First-principles data

Formula, Symmetry, Case, measured, Theory, Result
LuV4Fe2Si6 (lutetium vanadium iron silicide), "Immm, orthorhombic", -, -, DFT-PBE, maximum atom-resolved spin moment 1.440 μ_B
CrNbS2O10, P4, -, -, DFT-PBEsol, maximum atom-resolved spin moment 2.345 μ_B
VSbO2F2, "C2/c, monoclinic", -, -, DFT (r2SCAN), maximum atom-resolved spin moment 1.860 μ_B
beta-CrPO4, -, -, "ordered moment 2.5 μB (β, CrVO4 type, for Cr, neutron diffraction)", PBE+U, maximum atom-resolved spin moment 2.930 μ_B
FeCoW2O8, P2, +3% biaxial strain in the (001) plane, -, DFT-PBE, maximum atom-resolved spin moment 3.707 μ_B; ΔE vs. the undeformed cell 12.59 meV per atom; mean in-plane stress (negative in compression) 6.208 GPa
BeCo2O3 (beryllium cobalt oxide), "Imm2, orthorhombic", -, -, AM05, maximum atom-resolved spin moment 2.137 μ_B
HfVTi2O8, Cmmm, -, -, LDA+U, maximum atom-resolved spin moment 0.962 μ_B
Mn2PI, R-3m, -, -, DFT-PBEsol, maximum atom-resolved spin moment 3.603 μ_B